First-principles data

LaCuSi in P$\bar{6}$m2; sX-LDA; computed band gap: 0.00 eV
BaMgCu$_{2}$P$_{2}$ in P$\bar{3}$m1, -1% (11$\bar{2}$0) biaxial strain; DFT-r2SCAN; computed band gap: 0.00 eV
GaAl$_{6}$BN$_{8}$ in P$\bar{4}$m2, +2% (001) biaxial strain; M06-HF; computed band gap: 9.68 eV
Ni$_{3}$AuSn$_{2}$ in P6/mmm, lattice fixed to that of Ni$_{3}$InSn$_{2}$; DFT-HSE06; computed band gap: 0.00 eV